Computed values

isolated neutral Y–Lu atom pair, lowest electronic state found, interaction energy divided by the bare nuclear Coulomb repulsion
functional: scalar-relativistic r2SCAN
remark: not checked against measurements
screening function at r = 0.35 Å: 0.0823
screening function at r = 0.4 Å: 0.0643
screening function at r = 0.45 Å: 0.0510
screening function at r = 0.5 Å: 0.0405
screening function at r = 0.6 Å: 0.0253
screening function at r = 0.7 Å: 0.0166

an isolated pair of neutral Sr and Tc atoms, lowest electronic state found, the interaction energy over the bare nuclei's repulsion
functional: scalar-relativistic r2SCAN
remark: not checked against measurements
screening function at r = 0.7 Å: 0.0239
screening function at r = 0.8 Å: 0.0169
screening function at r = 0.9 Å: 0.0118

isolated neutral V–Os atom pair, lowest electronic state found, interaction energy divided by the bare nuclear Coulomb repulsion
functional: scalar-relativistic r2SCAN
remark: not checked against measurements
screening function at r = 0.7 Å: 0.0188
screening function at r = 0.8 Å: 0.0120
screening function at r = 0.9 Å: 0.00776

an isolated pair of neutral N and Mg atoms, lowest electronic state found, the interaction energy over the bare nuclei's repulsion
functional: scalar-relativistic r2SCAN
remark: not checked against measurements
screening function at r = 0.7 Å: 0.0473
screening function at r = 0.8 Å: 0.0347
screening function at r = 0.9 Å: 0.0262
screening function at r = 1 Å: 0.0199
screening function at r = 1.1 Å: 0.0148
screening function at r = 1.2 Å: 0.0105

isolated neutral Mg–Co atom pair, lowest electronic state found, interaction energy divided by the bare nuclear Coulomb repulsion
functional: scalar-relativistic r2SCAN
remark: not checked against measurements
screening function at r = 0.45 Å: 0.0845
screening function at r = 0.5 Å: 0.0688
screening function at r = 0.6 Å: 0.0475
screening function at r = 0.7 Å: 0.0340

isolated neutral He–V atom pair, lowest electronic state found, interaction energy divided by the bare nuclear Coulomb repulsion
functional: scalar-relativistic r2SCAN
remark: not checked against measurements
screening function at r = 0.25 Å: 0.276
screening function at r = 0.3 Å: 0.222
screening function at r = 0.35 Å: 0.178
screening function at r = 0.4 Å: 0.144

an isolated pair of neutral Nb and Hg atoms, lowest electronic state found, the interaction energy over the bare nuclei's repulsion
functional: scalar-relativistic r2SCAN
remark: not checked against measurements
screening function at r = 0.8 Å: 0.0121
screening function at r = 0.9 Å: 0.00829
screening function at r = 1 Å: 0.00573
screening function at r = 1.1 Å: 0.00402
screening function at r = 1.2 Å: 0.00286
screening function at r = 1.3 Å: 0.00205

isolated neutral Mg–Cu atom pair, lowest electronic state found, interaction energy divided by the bare nuclear Coulomb repulsion
functional: scalar-relativistic r2SCAN
remark: not checked against measurements
screening function at r = 1 Å: 0.0106
screening function at r = 1.1 Å: 0.00727
screening function at r = 1.2 Å: 0.00503
screening function at r = 1.3 Å: 0.00350
screening function at r = 1.4 Å: 0.00243
screening function at r = 1.5 Å: 0.00164

isolated neutral H–B atom pair, lowest electronic state found, interaction energy divided by the bare nuclear Coulomb repulsion
functional: scalar-relativistic r2SCAN
remark: not checked against measurements
screening function at r = 0.05 Å: 0.782
screening function at r = 0.07 Å: 0.713
screening function at r = 0.1 Å: 0.629
screening function at r = 0.125 Å: 0.573
screening function at r = 0.15 Å: 0.526
screening function at r = 0.2 Å: 0.452

isolated neutral Li–Ne atom pair, lowest electronic state found, interaction energy divided by the bare nuclear Coulomb repulsion
functional: scalar-relativistic r2SCAN
remark: not checked against measurements
screening function at r = 0.6 Å: 0.0993
screening function at r = 0.7 Å: 0.0713
screening function at r = 0.8 Å: 0.0491
screening function at r = 0.9 Å: 0.0331
screening function at r = 1 Å: 0.0220
screening function at r = 1.1 Å: 0.0145

an isolated pair of neutral S and Rh atoms, lowest electronic state found, the interaction energy over the bare nuclei's repulsion
functional: scalar-relativistic r2SCAN
remark: not checked against measurements
screening function at r = 0.6 Å: 0.0435
screening function at r = 0.7 Å: 0.0308
screening function at r = 0.8 Å: 0.0216
screening function at r = 0.9 Å: 0.0145
screening function at r = 1 Å: 0.00956
screening function at r = 1.1 Å: 0.00626

an isolated pair of neutral He and Au atoms, lowest electronic state found, the interaction energy over the bare nuclei's repulsion
functional: scalar-relativistic r2SCAN
remark: not checked against measurements
screening function at r = 0.1 Å: 0.423
screening function at r = 0.125 Å: 0.360
screening function at r = 0.15 Å: 0.308
screening function at r = 0.2 Å: 0.227
screening function at r = 0.25 Å: 0.174
screening function at r = 0.3 Å: 0.138

isolated neutral Cu–Pt atom pair, lowest electronic state found, interaction energy divided by the bare nuclear Coulomb repulsion
functional: scalar-relativistic r2SCAN
remark: not checked against measurements; lacks spin-orbit coupling, which matters here
screening function at r = 1.6 Å: 0.000324
screening function at r = 1.8 Å: 1.11e-05
screening function at r = 2 Å: -0.000129
screening function at r = 2.2 Å: -0.000182

an isolated pair of neutral Ir and Pb atoms, lowest electronic state found, the interaction energy over the bare nuclei's repulsion
functional: scalar-relativistic r2SCAN
remark: not checked against measurements
screening function at r = 1 Å: 0.00412
screening function at r = 1.1 Å: 0.00290

an isolated pair of neutral Ar and Hg atoms, lowest electronic state found, the interaction energy over the bare nuclei's repulsion
functional: scalar-relativistic r2SCAN
remark: not checked against measurements
screening function at r = 0.3 Å: 0.121
screening function at r = 0.35 Å: 0.0949
screening function at r = 0.4 Å: 0.0753
screening function at r = 0.45 Å: 0.0601
screening function at r = 0.5 Å: 0.0486
screening function at r = 0.6 Å: 0.0331

an isolated pair of neutral Na and Pb atoms, lowest electronic state found, the interaction energy over the bare nuclei's repulsion
functional: scalar-relativistic r2SCAN
remark: not checked against measurements; lacks spin-orbit coupling, which matters here
screening function at r = 0.9 Å: 0.0129
screening function at r = 1 Å: 0.00930
screening function at r = 1.1 Å: 0.00659
screening function at r = 1.2 Å: 0.00468
screening function at r = 1.3 Å: 0.00336
screening function at r = 1.4 Å: 0.00243